First-principles data

According to transition-state theory on ωB97M-V//r2SCAN+rVV10, the reaction O-H* + WF6 → O-WF5* + HF on amorphous SiO₂ surface bearing 4.1 OH groups per nm² (at a gas pressure of 10 Pa, in a 1.45 nm² simulation cell) (remark: r2SCAN+rVV10 missed its lab check on sticking probabilities; one patch of a glass that a learned potential made; the slab has a lower form) has a log10 of the net rate per site in s⁻¹, ignoring competing reactions (150 °C) of -2.3, a log10 of the net rate per site in s⁻¹, ignoring competing reactions (250 °C) of -2.1, a log10 of the net rate per site in s⁻¹, ignoring competing reactions (350 °C) of -1.9 and a log10 of the net rate per site in s⁻¹, ignoring competing reactions (450 °C) of -1.8.